(101) Hg2SiS4 surface (I-4) / r2SCAN+rVV10 (remark: perhaps lowered by a distortion) / surface energy σ 0.55 J m⁻²
(110) PdAl3 surface (P21/m) / r²SCAN / surface energy σ 1.07 J m⁻²
(010) BaAg2SiS4 surface (I222) / r²SCAN / surface energy σ 0.35 J m⁻²
(0001) CsNdO2 surface (P63/mmc) / r²SCAN / surface energy σ 0.37 J m⁻²
SrLaNiRuO6 (Cm), (111) surface / r²SCAN / surface energy σ 1.35 J m⁻²
(11-1) FeGaO4 surface (P21/c) / r²SCAN / surface energy σ 0.70 J m⁻²
(0001) Ti8In4CN3 surface (P-3m1) / r²SCAN / surface energy σ 1.99 J m⁻²
(10-10) HfSe surface (P-6m2) / r2SCAN+rVV10 / surface energy σ 1.81 J m⁻²
Mn3Co4Al (I4/mmm), (100) surface / r²SCAN / surface energy σ 2.38 J m⁻²
CaTa4O11 (P6322), (11-20) surface / r²SCAN / surface energy σ 1.05 J m⁻²
(111) A15 Nb3Os surface / r²SCAN / surface energy σ 2.89 J m⁻²
(22-43) Ti11B24As surface (R-3m) / r²SCAN / surface energy σ 2.66 J m⁻²
(110) chalcopyrite AGSe surface (I-42d) / r²SCAN / surface energy σ 0.34 J m⁻²
(001) Sc4V23NiGe24 surface (C2), without spin polarization / GGA-PBEsol / surface energy σ 2.03 J m⁻²
(11-20) GaAlAsP surface (R3m) / r²SCAN / surface energy σ 0.87 J m⁻²
(103) Hf2Al surface (I4/mcm) / GGA-PBEsol / surface energy σ 2.11 J m⁻²
(121) Ti5Ru6Al surface (Immm) / r²SCAN / surface energy σ 2.99 J m⁻²
La3Si (Pnma), (011) surface / GGA-PBEsol / surface energy σ 0.88 J m⁻²
(041) Y2Ni2In surface (Cmmm), without spin polarization / r²SCAN / surface energy σ 1.25 J m⁻²
(211) chalcopyrite Ga2AsP surface (I-42d) / r2SCAN+rVV10 / surface energy σ 1.09 J m⁻²
ScIn24Al7N32 (P1), (001) surface / r²SCAN / surface energy σ 1.56 J m⁻²
(010) CsTlF4 surface (Pbcm) / r²SCAN (remark: perhaps lowered by a distortion) / surface energy σ 0.34 J m⁻²
(120) MgZnO2 surface (Pna21) / r²SCAN / surface energy σ 1.30 J m⁻²
(110) Cu2BeGeS4 surface (I-4) / r²SCAN / surface energy σ 0.98 J m⁻²